crystal	functional	remark	segregation energy from the same defect in bulk NiAl (negative if bound) [eV]
diffusion of the interstitial H along the Σ3 (111)[1-10] symmetric tilt grain boundary in CsCl-type NiAl	r2SCAN meta-GGA	not checked against measurements	-0.66